Calculated properties

When an O atom (bonded to 1 Ga and 2 Zn; 2.59 Å from the defect) at interstitial H (charge -1; as H on metal; nearest metals Ga at 1.5 Å, Zn at 2.2 Å, Zn at 2.3 Å, Zn at 2.9 Å and Zn at 3.4 Å) in amorphous ternary oxide containing gallium and zinc in a mole ratio of 1 to 2 is calculated with r2SCAN (remark: such values missed their lab check; a learned potential made the glass; usually not the lowest form at this charge), the nuclear quadrupole coupling constant C_Q of ¹⁷O is 4.50 MHz and the quadrupolar asymmetry parameter η_Q is 0.54.
We ran rev-vdW-DF2 on Ru(C2H5)F4* dissociation into RuF4* and C2H5* on Ru(0001) (remark: the saddle has no imaginary mode on a rigid slab; further bonds break past the saddle) and found that its Ru-C bond length in the transition state (breaking bond) is 2.94 angstrom, its net Bader charge on the adsorbate in the activated complex is -1.37 e and its ZPE correction to E_a,fwd is -0.03 eV.
We ran RPBE//rev-vdW-DF2 on the bond scission of adsorbed Co(CH2CHCH)(CO)3 that gives Co(CO)3* and CH2CHCH* on the Si-terminated (111) surface of CoSi2 (remark: this method puts whole depositions too far uphill) and found that its Δ_rE for separately adsorbed species is -0.68 eV.
We ran r2SCAN on a Zn atom (bonded to 4 O; 3.64 Å from the defect) at an O vacancy (charge +2; the missing O was bonded to 1 In, 1 Ga and 2 Zn; nearest metals Zn at 2.0 Å, Zn at 2.3 Å, In at 2.6 Å, Ga at 2.6 Å and In at 3.3 Å) in amorphous In-Ga-Zn oxide (In:Ga:Zn = 3:1:2) (remark: such values missed their lab check; a learned potential made the glass) and found that its zinc-67 quadrupolar coupling C_Q is -6.0 MHz and its quadrupolar asymmetry parameter η_Q is 0.49.
When the reaction NH2NH* → NHNH* + H* on Ir(111) precovered with 13.6 F per nm² (1.03 nm² cell) is calculated with rev-vdW-DF2 (remark: the barrier may be too high, as the path starts above the reactants' lowest state), the N-H bond length in the transition state (breaking bond) is 1.51 angstrom, the ν_imag of the transition state (magnitude, slab frozen) is 887 1/cm, the net Bader charge on the adsorbate in the activated complex is 0.56 e and the ZPE correction to E_a,fwd is -0.19 eV.
When a Zn atom (bonded to 4 O; 3.51 Å from the defect) at interstitial H (charge -1; as H on metal; nearest metals Zn at 1.7 Å, Zn at 1.7 Å, In at 2.6 Å, Zn at 2.8 Å and Zn at 3.0 Å) in amorphous In-Zn oxide (In:Zn = 1:3) is calculated with r2SCAN (remark: such values missed their lab check; a learned potential made the glass; usually not the lowest form at this charge; includes a lasting rearrangement of the glass), the zinc-67 quadrupolar coupling C_Q is 12.5 MHz and the quadrupolar asymmetry parameter η_Q is 0.34.
When cadmium at the silicon position (Cd_Si) in 4H-CSi (lattice site of multiplicity 2 and Wyckoff letter b, bonded to 4 C, bond lengths averaging 1.89 Å) is calculated with r²SCAN with HSE06 band edges (remark: the host's gap may be too narrow), the transition level ε(0/-) measured from the VBM is 1.18 eV, the transition level ε(0/-) measured down from the CBM is 1.95 eV, the transition level ε(-/2-) measured from the VBM is 1.63 eV and the transition level ε(-/2-) measured down from the CBM is 1.50 eV.
When an O atom (bonded to 1 In, 2 Ga and 1 Zn; 2.73 Å from the defect) at an O vacancy (charge 0; the missing O was bonded to 2 In, 1 Ga and 1 Zn; nearest metals Zn at 1.8 Å, In at 1.9 Å, In at 2.7 Å, Ga at 3.3 Å and Ga at 3.5 Å) in a-InGaZnO4 (cooling rate 270 K/ps) is calculated with r2SCAN (remark: such values missed their lab check; a learned potential made the glass; includes a lasting rearrangement of the glass), the nuclear quadrupole coupling constant C_Q of ¹⁷O is 2.53 MHz and the quadrupolar asymmetry parameter η_Q is 0.25.
When polar orthorhombic (Pca21) ZrO2 with Sr on 3.12% of the cation sites and Ta on 6.25% of the cation sites (stress-free, one quasi-random Zr29Ta2SrO64 cell) is calculated with LDA, the mean static relative permittivity at constant strain is 25.0, the long-axis (a) static dielectric constant, strain-clamped is 21.9, the static relative permittivity ε_r along the b axis at constant strain is 27.7 and the ε_33^S (static, polar axis c) is 25.6.
We ran PBEsol on wurtzite Al0.75Sc0.25N with Zr on 6.25% of the cation sites and compensating vacancies on 2.08% of the cation sites (stress-free, one quasi-random Al32Sc12Zr3N48 cell, single domain) (remark: not checked against measurements) and found that its e33 piezoelectric coefficient is 2.91 C/m², its e31 piezoelectric coefficient is -0.71 C/m², its e15 piezoelectric coefficient is -0.22 C/m² and its effective piezoelectric stress coefficient e31,f of a clamped film is -2.60 C/m².
When interstitial Cl in zinc-blende GaSb [F-43m] (with the pure elements as reservoirs) is calculated with HSE06 (remark: an unsure finite-size correction; a lower state may be missing; not checked against measurements), the defect formation energy E^f for a mid-gap Fermi level is 1.25 eV, the favored charge state for the Fermi level at the gap center is -1 e and the energy of formation for net charge -1 with the electron chemical potential at the VBM is 1.68 eV.
When an O atom (bonded to 1 In and 2 Ga at 1.81 to 2.13 Å) in amorphous InGaZnO_x (In/Ga/Zn molar ratio 1/2/1) (quenched sample no. 1, free of defects) is calculated with HSE06 on r²SCAN geometries (remark: such values missed their lab check; a learned potential made the glass; the sign means little, as η is near 1), the nuclear quadrupole coupling constant C_Q of ¹⁷O is 5.55 MHz.
We ran transition-state theory on HSE06-D3(BJ)//r²SCAN+rVV10 on aniline adsorbed on Cu2O(100) with 5.6 bridging OH per nm² (a model of copper's native oxide) (1.43 nm² cell) (remark: not checked against measurements) and found that its Arrhenius activation energy E_a,des for desorption of the intact molecule, T = 250 °C is 0.86 eV, its log10 of the first-order rate constant for molecular desorption in s⁻¹ at 150 °C is 7.2, its log10 of the first-order rate constant for molecular desorption in s⁻¹ at 250 °C is 9.1, its log10 of the first-order rate constant for molecular desorption in s⁻¹ at 350 °C is 10.5 and its log10 of the first-order rate constant for molecular desorption in s⁻¹ at 450 °C is 11.4.
We ran CCSD(T)//ωB97X-D3(BJ) on the dissociation of gaseous Ta(SH)2 into Ta(SH) and SH (remark: not checked against measurements; a ground state's spin is unsure) and found that its bond dissociation energy (BDE) at 0 K is 3.98 eV.
We ran rev-vdW-DF2 on the NiSi(010) slab with one P atom substituted at the Ni site 5.0 Å below its Ni/Si-terminated surface (b < a < c setting) and found that its P height above the topmost atoms of the clean surface is -4.90 angstrom, its P displacement from the ideal lattice site is 0.35 angstrom, its r(P–nearest Si) is 2.31 angstrom, its r(P–nearest Ni) is 2.52 angstrom, its Bader charge on P is -1.04 e and its max. host atom displacement is 0.36 angstrom.
We ran DD-PBE0 on diffusion of the Al interstitial or interstitialcy along the Σ13 (510)[001] symmetric tilt grain boundary in diamond-cubic Si (charge +1) (remark: not checked against measurements; no finite-size charge correction; not relaxed in its magnetic state) and found that its minimum migration barrier over directions, relative to the bulk value is 0.17 eV.
When a Ga atom (bonded to 4 O; 3.74 Å from the defect) at an O vacancy holding one H (charge -1; as H on metal; the missing O was bonded to 2 In and 1 Ga; nearest metals Ga at 1.8 Å, In at 2.2 Å, In at 2.2 Å, Ga at 3.4 Å and In at 3.5 Å) in amorphous InGaZnO_x (In/Ga/Zn molar ratio 2/3/1) is calculated with r2SCAN (remark: not checked against measurements; a learned potential made the glass; it may ionize in a larger cell; metals trap two of the electrons, and in HSE06 such forms are almost never as stable as charge +1; includes a lasting rearrangement of the glass; without the cell's charged background, about 0.2 eV higher per unit of positive charge; with the core hole its sign may differ), the initial-state Ga 1s core-level binding energy shift relative to the Ga average in the defect-free film is 0.17 eV and the change in the atom's initial-state Ga 1s binding energy on introducing the defect is -0.02 eV.
We ran transition-state theory on r²SCAN+rVV10 on the reaction O-H* + HfCp2Cl2 → O-Hf(C5H5)2Cl* + HCl (HfCp2Cl2 = dichlorobis(cyclopentadienyl)hafnium) on amorphous TiO2 with 4.1 OH/nm² (lateral cell area 1.46 nm², under 10 Pa of gas) (remark: this method missed its lab check on sticking probabilities; a lower path may exist; one patch of a glass that a learned potential made; the saddle covers only part of the step) and found that its Arrhenius E_a of the reaction from the adsorbed state at 250 °C is 0.67 eV, its log10 of the forward prefactor in s⁻¹ at 250 °C, with the adsorbed state as the initial state is 12.7, its log10 of the first-order rate constant for reaction of the adsorbed species, in s⁻¹, at 250 °C is 6.2, its log10 of the back-reaction rate constant in s⁻¹ at 250 °C is 7.8 and its log10 of the reaction probability per impingement at T = 250 °C is -0.5.
When sodium at an interstitial site (Na_i) in monoclinic As2Se3 [C2/m] (chemical potentials referenced to the elemental phases) is calculated with r²SCAN+rVV10 with HSE06 band edges (remark: a lower state may be missing; not checked against measurements), the defect formation energy E^f for a mid-gap Fermi level is -1.46 eV and the favored charge state for the Fermi level at the gap center is 1 e.
We ran detailed balance with unit sticking on rev-vdW-DF2 on cyclo[C(CH2)CHCHCHCH]* on Si-terminated PtSi(011) (lattice axes b < a < c) (remark: this method missed its lab check on binding energies) and found that its log10(k_d/s⁻¹) for desorption at 200 °C is -10.8, its log10(k_d/s⁻¹) for desorption at 300 °C is -5.7 and its log10(k_d/s⁻¹) for desorption at 400 °C is -2.2.
When interstitial O in amorphous In-Ga-Zn oxide (In:Ga:Zn = 3:2:1) (at a site where it rests at charge 0 as a peroxide ion, with O bonded to Zn at 2.10 Å, In at 2.13 Å, In at 2.37 Å, and O bonded to Ga at 2.08 Å, In at 2.27 Å, In at 2.58 Å, Fermi level at the conduction band minimum, against ½O2) is calculated with DD-PBE0 (remark: a learned potential made the glass; not checked against measurements, and a related check on crystals missed; a single hole may be bound too weakly; one site in one model), the charged-state formation energy (q = -1) is 0.48 eV.
We ran B2GP-PLYP-D3(BJ)//ωB97X-D3(BJ) on Cl atom loss from gaseous ZrCl2(NH2) to form ZrCl(NH2) (remark: not checked against measurements; a ground state's spin is unsure) and found that its bond dissociation energy (BDE) at 0 K is 5.47 eV.
When surface decomposition of SiCl3N(CH3)2* to SiCl2N(CH3)2* + Cl* on the Si termination of tetragonal-phase MoSi2(112) is calculated with r²SCAN+rVV10//rev-vdW-DF2 (remark: not checked against measurements), the Δ_rE for separately adsorbed species is -1.47 eV.
We ran PBEsol on a single Sb atom adsorbed on clean TiN(100) (unreacted adsorbed state) (remark: the same calculation in r2SCAN+rVV10 missed its lab check) and found that its −E_ads, relative to the free atom (positive for stable adsorption) is 2.81 eV.